DFT results

Q: What does PBEsol give for SrY2CoO5 [Immm, no. 71] (↑↓↑↓ spin stacking of (110) planes)?
A: The net magnetic moment is 0.00 μB per atom.

Q: What does PBEsol give for Mo2HfTiO8 [Immm, no. 71] (fixed Zr2HfTiO8 cell)?
A: The net magnetic moment is 0.33 μB per atom.

Q: What does PBE give for Ca3Cu7NiSn4 [P6_3mc, no. 186]?
A: The net magnetic moment is 0.00 μB per atom.

Task: estimate the r2SCAN+rVV10 result for VSnO4 [Cmmm, no. 65] (at 3 GPa).
Answer: net magnetic moment 0.17 μB per atom

Task: estimate the PBE result for Y4Fe2CoIn16 [P4/mmm, no. 123].
Answer: net magnetic moment 0.00 μB per atom

Q: What does r2SCAN give for Li4MgCr3O8 [R-3m, no. 166]?
A: The net magnetic moment is 0.50 μB per atom.

Task: estimate the PBEsol result for Co9Cu5 [P3m1, no. 156] (-2.4% biaxial (0001) strain at constant perpendicular cell length).
Answer: net magnetic moment 0.98 μB per atom

Task: estimate the PBE+D3(BJ) result for VPtSe4 [C2/m, no. 12].
Answer: net magnetic moment 0.20 μB per atom

Q: What does PBEsol give for Sc2FeBiO6 [R3, no. 146]?
A: The net magnetic moment is 0.50 μB per atom.

Task: estimate the r2SCAN result for ScVHg [I4mm, no. 107] (remark: not the ground state).
Answer: net magnetic moment 0.33 μB per atom

Q: What does r2SCAN give for CdCrBO4 [Ccc2, no. 37]?
A: The net magnetic moment is 0.43 μB per atom.

Q: What does PBEsol give for Co [Fd-3m, no. 227]?
A: The net magnetic moment is 1.70 μB per atom.
In the lab, Co (P63/mmc) shows a saturation moment per atom of 1.7 μB (bulk).

Q: What does PW91 give for CoAgCu2 [P2, no. 3]?
A: The net magnetic moment is 0.35 μB per atom.

Q: What does PBEsol give for SrRu2ZrO6 [Fm-3m, no. 225]?
A: The net magnetic moment is 0.17 μB per atom.

Task: estimate the PBE result for YCrAsS [P4/nmm, no. 129].
Answer: net magnetic moment 0.00 μB per atom

Q: What does PBEsol give for MnPt3 [P4/mmm, no. 123] (remark: not the ground state)?
A: The net magnetic moment is 0.00 μB per atom.
Experimentally, MnPt3 (Cu3Au type, Pm-3m) has a saturation moment per atom of 1.01 μB (0 K, ordered state).